Simulation summary

According to DFT-r2SCAN, molybdenum on the silicon sublattice at the Si core of a basal 90° Shockley partial in carborundum (P63mc, #186) (4H polytype, Burgers vector 1/3⟨1-100⟩, line along ⟨11-20⟩, glide plane (0001), core structure: glide set, with the double-period reconstruction, one defect per 12.3 Å of line) has a nearest-neighbour distance of Mo in the bulk, charge state 0 of 2.03 Å, a Löwdin charge of Mo in the bulk, charge state 0 of 0.96 e, a m_Hirshfeld(Mo) in the bulk, q = 0 of 1.46 μ_B and a defect-induced volume change upon relaxation in the bulk, charge 0 of 7.7 Å3.
According to DFT-r2SCAN, Mo interstitial in amorphous SiOCN with an H content of 11% (q = +1, average of the lowest-energy sites of the cells) (remark: this method missed its lab check; the glass is a bond-switching model) has a NN distance around Mo of 2.06 Å.
At the DFT-r2SCAN level, an extra Mo atom in amorphous Ga2O3 (charge +4, mean over cells' lowest sites) (remark: this method missed its lab check; a learned potential made the glass) shows a NN distance around Mo of 1.93 Å.
At the DFT-r2SCAN level, an extra Mo atom in organosilicate glass (SiCOH) with one methyl group to three Si (charge +1, mean over cells' lowest sites) (remark: this method missed its lab check; the glass is a bond-switching model) shows a NN distance around Mo of 2.24 Å.
At the DFT-r2SCAN level, interstitial Mo in amorphous GeSe2 (q = +1, average of the lowest-energy sites of the cells) (remark: this method missed its lab check; a learned potential made the glass; the guest binds to a flaw of the glass in some cells) shows a NN distance around Mo of 2.40 Å.
At the DFT-r2SCAN level, molybdenum on a zirconium site at an I2-type (0001) stacking fault in zirconium (P63/mmc, #194) shows a dNN(Mo), site closest to fault plane of 3.064 Å, a Mo nearest-neighbour distance far from the fault plane of 2.958 Å and a relaxation volume Ω_rel in the bulk-like region distant from the fault of -9.4 Å3.
According to DFT-r2SCAN, interstitial Mo in amorphous HfSiO4 (q = +1, average of the lowest-energy sites of the cells) (remark: this method missed its lab check; a learned potential made the glass) has a NN distance around Mo of 2.09 Å.
At the DFT-r2SCAN level, an extra Mo atom in amorphous SiOₓ with x = 1.5 (charge +2, mean over cells' lowest sites) (remark: this method missed its lab check; the glass is a bond-switching model) shows a NN distance around Mo of 2.23 Å.
According to DFT-r2SCAN, interstitial Mo in a-C:H (36 at.% H) (q = +2, average of the lowest-energy sites of the cells) (remark: this method missed its lab check; the glass is a bond-switching model; charge or spin leaves the guest in some cells) has a NN distance around Mo of 2.01 Å.
At the DFT-r2SCAN level, interstitial Mo at the 90° Shockley partial in Si (Fd-3m) (Burgers vector 1/6⟨112⟩, line along ⟨110⟩, glide plane (111), core structure: glide set, with the double-period reconstruction, one defect per 15.4 Å of line) shows a nearest-neighbour distance of Mo in the bulk, charge state 0 of 2.44 Å, a Löwdin charge of Mo in the bulk, charge state 0 of 0.10 e and a defect-induced volume change upon relaxation in the bulk, charge 0 of 3.0 Å3.
According to DFT-r2SCAN, an interstitial Mo in organosilicate glass (SiCOH) with CH2 making up a quarter of the inter-silicon bridges (q = 0, average of the lowest-energy sites of the cells) (remark: this method missed its lab check; the glass is a bond-switching model) has a NN distance around Mo of 1.73 Å.
According to DFT-r2SCAN, interstitial Mo in amorphous SiO2 (q = +2, average of the lowest-energy sites of the cells) (remark: this method missed its lab check; a learned potential made the glass) has a NN distance around Mo of 2.10 Å.
At the DFT-r2SCAN level, interstitial Mo in amorphous Si2N2O (q = +1, average of the lowest-energy sites of the cells) (remark: this method missed its lab check; a learned potential made the glass; the guest binds to a flaw of the glass in some cells) shows a NN distance around Mo of 1.92 Å.
At the DFT-PBEsol level, molybdenum on the tungsten site at a pure edge dislocation with Burgers vector along ⟨100⟩ in wolfram (Im-3m, #229) (Burgers vector b = ⟨100⟩, ξ = ⟨011⟩, glide on (011), linear defect density of 1 per 8.9 Å) shows a nearest-neighbor distance of Mo at the dislocation core of 2.53 Å, a q_Löwdin(Mo) at the dislocation core of 0.13 e, a separation between the most favourable binding site and the centre of the dislocation core of 1.8 Å and a ΔV/V (Voronoi) of its most favorable site in the clean core of 24.5 %.
According to DFT-r2SCAN, an extra Mo atom in amorphous Nb2O5 (charge 0, mean over cells' lowest sites) (remark: this method missed its lab check; a learned potential made the glass) has a NN distance around Mo of 2.03 Å.
According to DFT-r2SCAN, one extra Mo atom in organosilicate glass (SiCOH) with a 1:1 methyl:Si ratio (q = 0, average of the lowest-energy sites of the cells) (remark: this method missed its lab check; the glass is a bond-switching model) has a NN distance around Mo of 1.74 Å.